{"compound": "zincblende GaAs", "system": "defect pair of an oxygen substitutional on arsenic and a gallium vacancy defect (OAs–VGa), charge 0, spin 1, about Cs symmetry, nucleus: As with 3 Ga at 2.44 to 2.47 Å, 3.61 Å from the atom with the most spin", "method": "HSE06", "remark": "the isotropic part lacks core polarization; in a test radical the isotropic part was over 25% off the all-electron value", "⁷⁵As isotropic hyperfine coupling constant a_iso [MHz]": 261, "⁷⁵As anisotropic HFCC (A∥ − A_iso)/2 [MHz]": 59.6}